DFT results

| formula | symmetry | theory | computed band gap [eV] |
|---|---|---|---|
| AlB2N3 | Fmm2 | GW (G₀W₀@PBE) | 4.33 |